DFT results

reaction in which two HF molecules split the Si–C bond of Si(OH)F₂–CH₃ (a cluster model of a low-dielectric-constant organosilicate) in water, 3 additional explicit water molecules, 1 M preassociated etchant, alternative associative pathway, not the lowest path found by LC-ωPBE-D3(BJ)/SMD//B3LYP-D4 (remark: this method missed its lab check) -> activation free energy at 25 °C (largest rise from the reactants or any earlier minimum) 150.6 kJ/mol
protolytic elimination of CH₃OH from HfH(CH₃O)₃ + H₂ to form HfH₂(CH₃O)₂ in the gas phase by ωB97X-D3(BJ) -> length of the newly formed Hf–H bond in the first product 1.87 Å, Mayer bond index for the Hf-H bond formed in the first product 0.95, Hirshfeld atomic charge of hafnium in product 1 0.74 e, H–O internuclear separation for the new bond in the second-listed product 0.96 Å, MBO(H–O) for the new bond in the second product 0.98
H-terminated Ge(100)-(2×1) with one H per dimer atom, reaction Ge-H* + ZrCl4 → Ge-ZrCl3* + HCl (ligand exchange on a hydrogen-ended surface), lateral cell area of 1.28 nm² by transition-state theory on rev-vdW-DF2//r2SCAN+rVV10 (remark: not checked against measurements; the products lie above the transition state) -> log10[k(300 °C)/s⁻¹], starting from the adsorbed state 1.7, log10[k(400 °C)/s⁻¹], starting from the adsorbed state 3.4
Zn₂SnO₄ (P₄₁₂₂) with a 3.12% Ce fraction on the Zn sublattice (7.7×10²⁰ cm⁻³), periodic neutral impurity centers, 4 O in the first coordination shell, pristine r2SCAN lattice vectors, non-SOC calculation by DFT (r2SCAN) (remark: not checked against measurements; the relaxation didn't fully converge) -> mean energy of the second-lowest majority-spin Ce f level in the conduction band (above the valence band edge) 3.88 eV, bottom of the second-lowest majority-spin Ce f level in the conduction band (above the valence band edge) 3.64 eV, top of the second-lowest majority-spin Ce f level in the conduction band (above the valence band edge) 3.98 eV, filling of the second-lowest majority-spin Ce f level in the conduction band 0.0 %, share on Ce of the second-lowest majority-spin Ce f level in the conduction band 91 %
diamond(111) that is otherwise H-covered, reaction NH2* → NH* + H* (decomposition of an adsorbed fragment; the group's H moves to a surface C atom that is two bonds from its site) at two neighbouring top atoms (C-NH2 and bare C), lateral cell size 0.88 nm² by HSE06-D3(BJ)//r2SCAN+rVV10 with a ωB97M-V cluster correction (remark: r2SCAN+rVV10 missed its lab check on barriers) -> Ea 1.55 eV, reverse activation energy 1.55 eV
Si(100)-(2×1), with one Cl on each dimer atom, C atom (in C4H11O3P; bonded to 2 H and 2 C; C-C 1.52 to 1.53 Å) of reacted BuPO3H2 (bonded to the surface, from which Cl came loose), coverage 0.42 per nm² by PBEsol ΔSCF on r2SCAN+rVV10 geometries (remark: its lab check passed, but had no case like this; other products may be lower) -> C 1s binding energy (referenced to the vacuum level of the adsorbate-free surface, calibrated to one measured line) 290.34 eV
quartz (silica) (P3₂21), Ga substituting for Si complexed with S substituting for O (Ga(Si)–S(O)), charge 0, spin 1/2, about C1 symmetry, nucleus: O with 2 Si at 1.62 Å, 3.08 Å from the atom with the most spin by hybrid DFT (HSE06) -> atomic p spin population ρp (PAW sphere) 0.017 electrons
4H-silicon carbide, Mo interstitial (Moᵢ), 4H polytype, charge +2, spin 1, about Cs symmetry, nucleus: Si with 4 C at 1.77 to 2.07 Å and 1 Mo at 2.20 Å, 2.2 Å from the atom with the most spin by PBEsol on HSE06 geometries (remark: the ground state is unsure; the isotropic part lacks core polarization) -> ²⁹Si isotropic hf coupling (Axx + Ayy + Azz)/3 7.89 MHz, anisotropic HF interaction constant b for ²⁹Si (defined by A∥ = a + 2b) -0.77 MHz